First-principles data

vdW-DF-C09 predicts that D022 tantalum trialuminide (I4/mmm, no. 139) (under uniaxial strain of +2% in the [001] direction, other dimensions fixed) (remark: without LO-TO splitting) has a top optical phonon of 360 cm⁻¹.
SevenNet-l3i5 (machine-learned potential) gives WAg3 (I4/mmm, no. 139) (remark: without LO-TO splitting) a top optical phonon of 175 cm⁻¹.
GFN1-xTB (tight binding) predicts that Co3PtSi4 (R3, no. 146) (remark: without LO-TO splitting) has a top optical phonon of 391 cm⁻¹.
EAM (force field) gives TiNi5 (F-43m, no. 216) (remark: without LO-TO splitting) a top optical phonon of 442 cm⁻¹.